Calculated properties

We ran PBE on ordered Mg₀.₅Cd₀.₅SnO₃ [R3] and found that its lowest optical phonon at the zone centre (negative if imaginary) is 111.0 cm⁻¹.